We ran DFT (r2SCAN) on interstitial C at the coincidence interface of tetragonal MoSi2(110) with Ti-terminated TiN(111) (one solute atom per 0.71 nm², matched at 4:9 surface cells, rotated by 0.1°, TiN strained by 0.9% and 0.6%) (remark: not checked against measurements; an idealized interface, with no sites tried inside the TiN) and found that its segregation energy from an interstitial site in bulk MoSi2 (negative if bound) (most stable site) is -3.80 eV.

When the gas-phase reaction SiHBr3 → SiBr3 + H is calculated with a collision-limit estimate on CCSD(T)//PBE0-D3(BJ) (remark: not checked against measurements), the log10 of an upper bound on the high-pressure rate constant in s⁻¹ (200 °C) is -24.2, the log10 of an upper bound on the high-pressure rate constant in s⁻¹ (300 °C) is -17.1 and the log10 of an upper bound on the high-pressure rate constant in s⁻¹ (400 °C) is -12.0.

When S at the Σ7 symmetric tilt GB with (321) boundary plane and [-111] rotation axis in fcc Ir (area per solute atom of 0.83 nm²) is calculated with DFT (r2SCAN) (remark: only its sign was checked against measurements), the Rice-Wang change in the work of separation per solute atom (negative if embrittling) (solute left where the cleavage finds it) is -1.97 eV and the change in the work of separation per area (solute left where the cleavage finds it) is -0.38 J/m².

When a Mo atom (bonded to 14 Mo at 2.71 to 3.17 Å; 4.4 Å into the electrode from the electrode's outer plane) in a stack of amorphous Al2O3 between Mo(110) electrodes is calculated with r2SCAN ΔSCF (remark: atoms' shifts narrowly missed their lab check; one small model of the interface; the stack has a lower, rebuilt form), the core-level Mo 3d5/2 binding energy (from the Fermi level, calibrated to one measured line) is 228.09 eV and the core-level Mo 3d binding-energy shift (relative to the mean line inside the electrode) is 0.01 eV.

When In adsorbed on free-standing monolayer 1T-HfS2 is calculated with hybrid DFT (HSE06) (remark: such sites, shapes and spins missed their lab check), the height of the In atom above the sheet's outer atomic plane (charge +1) is 2.17 Å and the Bader charge of the In atom (charge +1) is 0.80 e.

We ran r2SCAN + SOC on cubic HfMo2 (Fd-3m) (crystal structure from r2SCAN) and found that its product ρλ of resistivity and mean free path (constant mean free path) is 12.2 ×10⁻¹⁶ Ω m².

We ran PBE0-D3(BJ) on the gas-phase reaction SnCl3(acac) → SnCl2(acac) + Cl (acac: acetylacetonato) and found that its Sn-Cl distance to the leaving ligand in the reactant is 2.334 Å, its total Wiberg-Mayer bond order to the leaving ligand is 0.77, its relaxed force constant of the bond that breaks is 208 N/m, its Bader charge on the leaving ligand in the reactant is -0.57 e and its electronic dissociation energy to unrelaxed fragments is 355 kJ/mol.

When the unimolecular decomposition of TeF4(g) to TeF3(g) and F(g) is calculated with CCSD(T)//ωB97X-D3(BJ) (remark: not checked against measurements), the bond dissociation energy at 0 K is 4.52 eV.

We ran r2SCAN with a full core hole on an O atom (of a hydroxyl; neighbours Ga at 2.05 Å (which has 5 O), In at 2.28 Å (5 O), In at 2.34 Å (6 O); H at 0.991 Å; 0.99 Å from the defect) at interstitial H (charge +1; as a hydroxyl; nearest metals Ga at 2.4 Å, Zn at 2.6 Å, In at 2.6 Å, Ga at 2.7 Å and Zn at 2.9 Å) in amorphous In-Ga-Zn oxide (In:Ga:Zn = 1:3:2) (1 eV broadening, energy scale calibrated to ZnO's measured peak) (remark: not checked against measurements; a learned potential made the glass) and found that its peak cross-section of the O K-edge absorption (1st of 3 peaks) is 1.15 Mb, its peak cross-section of the O K-edge absorption (2nd of 3 peaks) is 1.19 Mb and its peak cross-section of the O K-edge absorption (3rd of 3 peaks) is 0.77 Mb.

We ran ωB97M-V//ωB97X-D3(BJ) on the gas-phase dissociative electron attachment e⁻ + Rh(hfac)(cod) → Rh(cod) + hfac⁻ (cod: 1,5-cyclooctadiene, hfac: hexafluoroacetylacetonato) (remark: not checked against measurements) and found that its thermochemical threshold energy at 0 K is 0.70 eV.

When the protolysis reaction WF6(g) + (CH3)3CNH2(g) → W((CH3)3CNH)F5(g) + HF(g) is calculated with transition-state theory with Eckart tunneling on r2SCAN-D4//ωB97X-D3(BJ) (remark: the same calculation in ωB97M-V missed its lab check on rates), the log10 of the rate constant in cm³ molecule⁻¹ s⁻¹ (100 °C, high-pressure limit) is -27.3, the log10 of the rate constant in cm³ molecule⁻¹ s⁻¹ (200 °C, high-pressure limit) is -24.8, the log10 of the rate constant in cm³ molecule⁻¹ s⁻¹ (300 °C, high-pressure limit) is -23.1 and the log10 of the rate constant in cm³ molecule⁻¹ s⁻¹ (400 °C, high-pressure limit) is -21.9.

When the initial uptake of bis(ethylcyclopentadienyl)ruthenium after the inhibitor 2,2,6,6-tetramethyl-3,5-heptanedione (enol) (100 Pa; a full layer wherever it stays) on bare Ru(0001) versus methylated amorphous SiO2 (a model of SiOCH), with 2.8 Si-CH3 and 1.4 OH per nm² (precursor at 10 Pa) is calculated with transition-state theory on r2SCAN+rVV10 (no better than guessing on published processes) (remark: this method missed its lab check on sticking probabilities; first steps on ideal surfaces, not a film's selectivity; one patch of a glass that a learned potential made; the slab may have a lower form; this approach missed its lab check on selectivity; uptake on Ru(0001) is rough; uptake on SiOCH may be too high), the log10 of the uptake rate on Ru(0001) over that on SiOCH (250 °C) is 6.0 and the log10 of the uptake rate on Ru(0001) over that on SiOCH (350 °C) is 4.2.